Calculated properties

1. ZnCd2SeTe2 (space group Cmc21), (100) surface, d_slab = 19.8 Å: rMS-RPBEl CBM depth below vacuum 3.87 eV
2. Sc2AsS (space group R-3m), (10-10) surface, d_slab = 10.8 Å: LDA near-Fermi-level density of states (DOS, window half-width ≈ 0.2 eV) 0.566 states/eV per atom
3. CdZnSiF8 (space group Cm): LDA (remark: doubtful: it includes the strain energy of another functional's geometry) formation energy per atom -2.79 eV/atom
4. VMoSe2Te2 (space group Pm), isolated sheet, 1-layer-thick film: r²SCAN+rVV10 formation energy per atom -0.44 eV/atom
5. cubic BiRb3 (space group Fm-3m), (110) surface, d_slab = 15.8 Å: HISS+SOC work function Φ 2.47 eV
6. Pt3In (space group P63/mmc), neutral In vacancy, 24-atom cell, In-rich: r²SCAN+SOC (remark: doubtful: it includes the strain energy of another functional's geometry) formation enthalpy 3.20 eV
7. ordered Hf0.5Ti0.5NbO4 (space group C2), neutral V_Nb center, 36 atoms/cell: r2SCAN near-Fermi-level density of states (DOS, window half-width ≈ 0.4 eV) 0.214 states/eV per atom, maximum atom-resolved spin moment 0.079 μ_B
8. AuMgF5 (space group P-1), Fe_Mg center, sublattice concentration 1/4: PBEsol+U (remark: doubtful) calculated largest gap near EF 0.666 eV